Computed values

1. rhombohedral perovskite lanthanum aluminium oxide, manganese-for-aluminum substitution, overall spin moment 3 μB when the defect charge is +1, 4 μB when it is 0: HSE06 hybrid DFT (remark: such values missed their lab check) emission width at 0 K (electron capture at charge +1) 0.59 eV, emission width at 0 K (hole capture at charge 0) 0.54 eV
2. a Si vacancy near the interface of SiO2 on the polar faces of 4H-SiC (model 3), 0.6 Å into the 4H-SiC from interface 1, the Si face, (0001), of 4H-SiC against SiO2, at a site bonded to 3 C + 1 O: r2SCAN meta-GGA (remark: one site in one model; includes a wider rearrangement of the stack; the same calculation in HSE06 missed its lab check) effective correlation energy U (charge -2) 1.03 eV, effective correlation energy U (charge -3) 0.53 eV
3. amorphous In-Ga-Zn oxide (In:Ga:Zn = 2:1:2), Zn atom (bonded to 4 O; 2.45 Å from the defect) at an O vacancy (charge +2; the missing O was bonded to 1 In and 3 Zn; nearest metals Zn at 1.9 Å, Zn at 2.4 Å, Zn at 2.4 Å, In at 2.6 Å and Zn at 3.1 Å): r2SCAN meta-GGA (remark: such values missed their lab check; a learned potential made the glass) quadrupole coupling C_Q of ⁶⁷Zn -19.8 MHz, field-gradient asymmetry η 0.69
4. a free-standing (010) film of 6 cation layers cut from antipolar orthorhombic (Pbca) Hf0.5Zr0.5O2, indexed on a 10.0 × 5.2 × 5.1 Å cell, Hf and Zr in alternate planes, with 2 HF taken up on each face per 51 Å² cell: r2SCAN+rVV10 (remark: not checked against measurements; sensitive to the arrangement of H) effective coordination number in cation layer 1 (counted from the face with the higher vacuum level) 6.1, effective coordination number in cation layer 2 (counted from the face with the higher vacuum level) 6.9, effective coordination number in cation layer 3 (counted from the face with the higher vacuum level) 6.8, effective coordination number in cation layer 4 (counted from the face with the higher vacuum level) 6.9, effective coordination number in cation layer 5 (counted from the face with the higher vacuum level) 6.8, effective coordination number in cation layer 6 (counted from the face with the higher vacuum level) 6.1